DFT results

Calculations on trigonal Hg2SSe (#156) with PET-OMAD-S (machine-learned potential) yield a B0 of 54 GPa.
With MACE-MPA-0+D3(BJ) (machine-learned potential), we obtain for orthorhombic InBN2 (#31) a B0 of 204 GPa.